Within PBEsol, the band of the Si-O stretch of OH bonded to Si (mixed with the motion of the slab's own bonds; one mode per cell) at the reacting site before the step O-HfCl3* + H2Se → O-HfCl2(SeH)* + HCl (earlier: HfCl4 binds at O-H and loses Cl as HCl) on α-cristobalite SiO2(101) with 4.9 single silanols per nm² (1.6 nm² cell) (remark: not checked against measurements) is found to have an out-of-plane IR intensity per cell of 2.5 km/mol.

Within PBEsol, the band of the antisymmetric Si-H stretch of SiH2 bonded to Cl and Si (one mode per cell) at the reacting site after the step SiH2Cl2(g) → SiH2Cl* + Cl* (at two neighbouring top atoms (bare Si and bare Si)) on otherwise H-passivated (111) surface of Si (1.2 nm² cell) (remark: not checked against measurements; the product may have lower forms; rough, from few k-points) is found to have an infrared band strength per cell, summed over the two in-plane axes of 94 km/mol.